| formula | symmetry | theory | result | measured |
|---|---|---|---|---|
| Al6TaTi | P4/mmm, No. 123 | r2SCAN | ρ_calc 5.18 g/cc; E_hull (compound itself excluded from the hull) 2 meV atom⁻¹; cohesive energy 4.68 eV/atom; electronic DOS g(E_F) 0.25 per eV per atom | - |
| A-site-ordered perovskite Cu3Fe4NdO12 | - | r2SCAN+U+rVV10 | ρ_calc 6.19 g/cc; E_hull (compound itself excluded from the hull) 15 meV atom⁻¹ | - |
| FeRh4Al5 | P4/mmm | r2SCAN | ρ_calc 7.79 g/cc; E_hull (compound itself excluded from the hull) 10 meV atom⁻¹; cohesive energy 5.41 eV/atom; electronic DOS g(E_F) 0.23 per eV per atom | - |
| NOTi6 | P-31c, No. 163 | r2SCAN | ρ_calc 4.84 g/cc; E_hull (compound itself excluded from the hull) 17 meV atom⁻¹; cohesive energy 5.77 eV/atom; electronic DOS g(E_F) 0.48 per eV per atom | - |
| Fe3Ir4 | C2/m | r2SCAN | ρ_calc 16.58 g/cc; E_hull (compound itself excluded from the hull) 68 meV atom⁻¹; cohesive energy 6.18 eV/atom; electronic DOS g(E_F) 0.65 per eV per atom | - |
| AlFeH6Na | P312, No. 149 | r2SCAN | ρ_calc 2.32 g/cc; E_hull (compound itself excluded from the hull) -48 meV atom⁻¹; cohesive energy 2.80 eV/atom | - |
| GeTe3 | Pmm2, No. 25 | rev-vdW-DF2 | ρ_calc 6.20 g/cc; E_hull (compound itself excluded from the hull) 58 meV atom⁻¹; electronic DOS g(E_F) 0.36 per eV per atom | - |
| Gd2ZrO5 | Cmcm | r2SCAN | ρ_calc 6.23 g/cc; E_hull (compound itself excluded from the hull) 54 meV atom⁻¹; cohesive energy 7.20 eV/atom | - |
| CoO2 | C2/m | r2SCAN+U | ρ_calc 4.81 g/cc; E_hull (compound itself excluded from the hull) 159 meV atom⁻¹ | - |
| AlGe5Mn6Sc | P-6m2, No. 187 | r2SCAN | ρ_calc 6.84 g/cc; E_hull (compound itself excluded from the hull) 52 meV atom⁻¹; cohesive energy 3.83 eV/atom; electronic DOS g(E_F) 0.48 per eV per atom | - |
| HfZr3 | P6_3/mmc, No. 194 | r2SCAN | ρ_calc 8.10 g/cc; E_hull (compound itself excluded from the hull) 34 meV atom⁻¹; electronic DOS g(E_F) 0.70 per eV per atom | - |
| Ti3ZnO | Pm-3m | r2SCAN | ρ_calc 5.47 g/cc; E_hull (compound itself excluded from the hull) 66 meV atom⁻¹; cohesive energy 4.91 eV/atom; electronic DOS g(E_F) 0.40 per eV per atom | - |
| Mg2Mn3O8 | C2/m | r2SCAN+U | ρ_calc 4.31 g/cc; E_hull (compound itself excluded from the hull) 6 meV atom⁻¹ | - |
| Mo2O11V2 | R-3m, No. 166 | r2SCAN+U | ρ_calc 3.70 g/cc; E_hull (compound itself excluded from the hull) 106 meV atom⁻¹ | - |
| MnP-type rhodium monogermanide | - | PBEsol | ρ_calc 9.83 g/cc; E_hull (compound itself excluded from the hull) -61 meV atom⁻¹; electronic DOS g(E_F) 0.51 per eV per atom | density 9.7 g/cm³ (experimental, not X-ray) |
| Cl3LiPb | Pnma, No. 62 | r2SCAN | ρ_calc 4.66 g/cc; E_hull (compound itself excluded from the hull) 2 meV atom⁻¹; cohesive energy 3.32 eV/atom | - |